Relaxed structures from a DFT study of Pt at the Σ5 (210)[001] symmetric tilt grain boundary in bcc Mo

They can include metastable forms and reference structures, such as a clean host or a free molecule. Learned potentials proposed many of the starting structures, and made any amorphous part.

A slab (145 Mo and 1 Pt atoms), relaxed in r2SCAN with the first 21 atoms held:
146
Lattice="12.6031 0 0 0 7.0453 0 0 0 38.36" pbc="T T F"
Mo 2.376 6.385 17.696
Mo 5.518 6.445 17.735
Mo 8.611 6.407 17.716
Mo 11.773 6.369 17.674
Mo 0.765 4.234 18.107
Mo 3.894 4.19 18.112
Mo 7.087 4.167 18.13
Mo 10.257 4.192 18.113
Mo 11.947 1.785 18.876
Mo 1.913 1.766 19.008
Mo 9.458 1.677 19.153
Mo 4.397 1.759 19.28
Mo 6.964 1.787 19.431
Mo 2.398 4.194 20.187
Mo 5.528 4.236 20.19
Mo 8.638 4.195 20.188
Mo 11.805 4.174 20.171
Mo 0.776 6.447 20.563
Mo 3.915 6.391 20.597
Mo 7.118 6.372 20.633
Mo 10.282 6.41 20.575
Mo 8.713 4.812 6.478
Mo 5.528 4.862 6.491
Pt 11.75 4.884 6.559
Mo 7.088 2.875 7.047
Mo 0.757 2.748 7.12
Mo 10.136 2.772 7.084
Mo 3.979 2.866 7.117
Mo 11.819 0.736 7.632
Mo 2.366 0.742 7.711
Mo 5.485 0.793 7.714
Mo 8.61 0.754 7.717
Mo 7.05 5.636 8.322
Mo 3.931 5.671 8.339
Mo 10.121 5.716 8.388
Mo 0.866 5.759 8.355
Mo 11.794 3.525 9.044
Mo 2.343 3.555 9.04
Mo 5.494 3.523 9.117
Mo 8.64 3.521 9.122
Mo 0.77 1.428 9.764
Mo 3.907 1.416 9.782
Mo 7.061 1.405 9.789
Mo 10.235 1.421 9.766
Mo 11.81 6.353 10.442
Mo 2.353 6.349 10.478
Mo 5.486 6.345 10.498
Mo 8.633 6.349 10.526
Mo 0.766 4.248 11.153
Mo 7.066 4.249 11.22
Mo 3.912 4.25 11.191
Mo 10.226 4.252 11.184
Mo 2.345 2.132 11.888
Mo 5.495 2.124 11.923
Mo 8.64 2.129 11.915
Mo 11.794 2.131 11.873
Mo 0.766 0.02 12.565
Mo 3.92 0.022 12.604
Mo 7.065 0.026 12.633
Mo 10.209 0.023 12.587
Mo 8.639 4.949 13.333
Mo 2.345 4.961 13.311
Mo 5.495 4.953 13.333
Mo 11.794 4.962 13.29
Mo 0.767 2.858 13.952
Mo 3.919 2.855 13.998
Mo 7.068 2.851 14.028
Mo 10.216 2.855 13.979
Mo 2.35 0.713 14.712
Mo 5.497 0.709 14.742
Mo 8.634 0.707 14.727
Mo 11.793 0.712 14.695
Mo 0.768 5.675 15.407
Mo 3.921 5.681 15.44
Mo 10.216 5.675 15.424
Mo 7.066 5.683 15.472
Mo 5.485 3.543 16.114
Mo 8.661 3.543 16.108
Mo 2.322 3.552 16.087
Mo 11.808 3.551 16.07
Mo 0.764 1.407 16.665
Mo 10.241 1.411 16.699
Mo 3.874 1.42 16.77
Mo 7.082 1.432 16.864
Mo 11.808 1.437 21.443
Mo 2.418 1.425 21.524
Mo 5.529 1.411 21.631
Mo 8.657 1.417 21.604
Mo 0.803 3.545 22.181
Mo 7.088 3.55 22.227
Mo 3.966 3.561 22.217
Mo 10.236 3.557 22.202
Mo 11.829 5.689 22.836
Mo 2.369 5.685 22.86
Mo 5.522 5.679 22.886
Mo 8.679 5.68 22.875
Mo 0.795 0.717 23.565
Mo 3.94 0.713 23.58
Mo 7.102 0.717 23.61
Mo 10.263 0.711 23.567
Mo 2.37 2.858 24.298
Mo 5.525 2.865 24.338
Mo 8.678 2.861 24.324
Mo 11.829 2.857 24.28
Mo 0.795 4.954 24.959
Mo 3.944 4.972 25.004
Mo 7.102 4.961 24.991
Mo 10.256 4.968 24.994
Mo 2.364 0.028 25.696
Mo 5.525 0.028 25.719
Mo 8.681 0.026 25.711
Mo 11.833 0.028 25.681
Mo 0.797 2.142 26.397
Mo 3.944 2.12 26.396
Mo 7.102 2.142 26.417
Mo 10.255 2.119 26.389
Mo 2.369 4.254 27.104
Mo 5.527 4.257 27.122
Mo 8.676 4.256 27.115
Mo 11.83 4.253 27.096
Mo 0.797 6.352 27.78
Mo 7.101 6.354 27.802
Mo 10.253 6.358 27.849
Mo 3.947 6.359 27.856
Mo 2.365 1.419 28.521
Mo 5.532 1.422 28.534
Mo 8.671 1.421 28.529
Mo 11.835 1.418 28.517
Mo 3.948 3.532 29.179
Mo 10.252 3.532 29.174
Mo 0.799 3.576 29.223
Mo 7.101 3.579 29.241
Mo 2.381 5.668 29.964
Mo 5.515 5.673 29.972
Mo 8.687 5.673 29.968
Mo 11.82 5.666 29.96
Mo 0.798 0.764 30.542
Mo 7.1 0.765 30.559
Mo 3.948 0.863 30.631
Mo 10.252 0.863 30.626
Mo 2.388 2.848 31.201
Mo 11.811 2.847 31.199
Mo 5.501 2.853 31.206
Mo 8.7 2.852 31.203
Mo 3.941 4.859 31.766
Mo 10.26 4.86 31.761

A slab (146 Mo and 1 Pt atoms), relaxed in r2SCAN with the first 21 atoms held:
147
Lattice="12.6031 0 0 0 7.0453 0 0 0 38.36" pbc="T T F"
Mo 2.376 6.385 17.696
Mo 5.518 6.445 17.735
Mo 8.611 6.407 17.716
Mo 11.773 6.369 17.674
Mo 0.765 4.234 18.107
Mo 3.894 4.19 18.112
Mo 7.087 4.167 18.13
Mo 10.257 4.192 18.113
Mo 11.947 1.785 18.876
Mo 1.913 1.766 19.008
Mo 9.458 1.677 19.153
Mo 4.397 1.759 19.28
Mo 6.964 1.787 19.431
Mo 2.398 4.194 20.187
Mo 5.528 4.236 20.19
Mo 8.638 4.195 20.188
Mo 11.805 4.174 20.171
Mo 0.776 6.447 20.563
Mo 3.915 6.391 20.597
Mo 7.118 6.372 20.633
Mo 10.282 6.41 20.575
Mo 5.482 4.867 6.5
Mo 8.651 4.865 6.496
Mo 0.768 2.697 7.139
Mo 3.973 2.869 7.112
Mo 7.068 2.873 7.059
Mo 10.162 2.872 7.109
Mo 2.329 0.795 7.702
Mo 5.486 0.79 7.721
Mo 8.65 0.789 7.716
Mo 11.809 0.797 7.699
Mo 7.067 5.642 8.319
Mo 3.933 5.66 8.334
Mo 10.203 5.662 8.329
Mo 0.768 5.753 8.419
Mo 2.341 3.556 9.048
Mo 11.796 3.557 9.043
Mo 5.494 3.534 9.12
Mo 8.642 3.533 9.116
Mo 0.768 1.431 9.794
Mo 3.904 1.419 9.777
Mo 7.067 1.401 9.781
Mo 10.232 1.42 9.771
Mo 2.332 6.352 10.459
Mo 5.479 6.353 10.502
Mo 8.656 6.353 10.497
Mo 11.806 6.353 10.455
Mo 0.768 4.243 11.176
Mo 3.912 4.251 11.189
Mo 7.067 4.253 11.215
Mo 10.225 4.252 11.179
Mo 2.347 2.131 11.891
Mo 5.497 2.131 11.914
Mo 8.637 2.13 11.909
Mo 11.792 2.13 11.885
Mo 0.77 0.02 12.575
Mo 3.926 0.023 12.603
Mo 7.066 0.029 12.628
Mo 10.209 0.023 12.59
Mo 2.347 4.966 13.305
Mo 5.496 4.956 13.329
Mo 8.637 4.957 13.322
Mo 11.793 4.966 13.295
Mo 0.768 2.859 13.96
Mo 3.921 2.857 13.999
Mo 7.067 2.852 14.026
Mo 10.214 2.858 13.978
Mo 2.351 0.714 14.714
Mo 5.496 0.712 14.736
Mo 8.633 0.709 14.724
Mo 11.792 0.714 14.699
Mo 0.769 5.676 15.411
Mo 3.923 5.682 15.441
Mo 10.214 5.676 15.427
Mo 7.066 5.686 15.47
Mo 5.486 3.546 16.111
Mo 8.66 3.548 16.102
Mo 2.324 3.556 16.085
Mo 11.808 3.551 16.071
Mo 0.764 1.407 16.666
Mo 10.239 1.412 16.7
Mo 3.874 1.422 16.77
Mo 7.082 1.433 16.865
Mo 11.81 1.437 21.443
Mo 2.418 1.424 21.525
Mo 5.527 1.412 21.633
Mo 8.656 1.415 21.602
Mo 0.804 3.544 22.183
Mo 3.967 3.559 22.217
Mo 7.088 3.55 22.226
Mo 10.235 3.553 22.196
Mo 11.831 5.689 22.832
Mo 2.369 5.686 22.863
Mo 5.521 5.679 22.885
Mo 8.68 5.681 22.872
Mo 0.799 0.714 23.568
Mo 3.939 0.714 23.587
Mo 7.101 0.716 23.603
Mo 10.265 0.712 23.566
Mo 2.371 2.859 24.304
Mo 5.522 2.867 24.341
Mo 8.681 2.861 24.317
Mo 11.831 2.858 24.278
Mo 0.798 4.951 24.964
Mo 3.941 4.966 25
Mo 7.099 4.965 24.991
Mo 10.259 4.963 24.978
Mo 2.365 0.031 25.709
Mo 5.519 0.026 25.717
Mo 8.683 0.029 25.705
Mo 11.836 0.029 25.672
Mo 0.802 2.142 26.396
Mo 3.941 2.127 26.41
Mo 7.099 2.136 26.41
Mo 10.261 2.127 26.386
Mo 2.374 4.256 27.119
Mo 5.526 4.26 27.127
Mo 8.674 4.254 27.103
Mo 11.832 4.259 27.092
Mo 7.102 6.349 27.817
Mo 0.8 6.354 27.781
Mo 3.958 6.357 27.846
Mo 10.241 6.356 27.813
Mo 5.546 1.43 28.515
Mo 8.668 1.431 28.518
Mo 11.813 1.42 28.504
Mo 2.379 1.413 28.579
Mo 0.799 3.546 29.21
Mo 3.953 3.533 29.22
Mo 10.246 3.534 29.179
Mo 7.107 3.57 29.233
Mo 8.675 5.693 29.942
Mo 2.375 5.626 29.96
Mo 5.535 5.691 29.963
Mo 11.817 5.657 29.959
Mo 0.681 0.778 30.584
Mo 4.07 0.825 30.641
Mo 7.119 0.791 30.553
Mo 10.224 0.825 30.591
Mo 5.516 2.848 31.213
Mo 8.726 2.871 31.195
Mo 11.823 2.874 31.267
Mo 2.349 2.879 31.371
Mo 3.924 4.839 31.841
Mo 10.29 4.91 31.791
Mo 0.787 4.789 31.905
Pt 2.358 7.031 32.374
